Simulation summary

Formula  Symmetry  Method  ΔE_mix vs. P-1 Rb2Li2SiO4 and P-1 Cs2Li2SiO4 [meV/atom]
triclinic CsRb3Li4Si2O8  #1  DFT (PBEsol)  -1.265